At the r2SCAN+rVV10 level, BiFO₂Pb (P3m1, #156) shows an exfoliation energy of 40.0 meV/Å², an exfoliation energy of 108 meV/atom, an exfoliation energy without relaxing the layer of 81.7 meV/Å², a layer step in vacuum level of 1.72 eV and a layer thickness between outermost nuclei of 3.82 Å. At the r2SCAN+rVV10 level, niobium trisulfide (P1̄, #2) shows an exfoliation energy of 20.6 meV/Å², an exfoliation energy of 44 meV/atom, a layer ionisation energy of 5.11 eV and a layer electron affinity of 4.47 eV.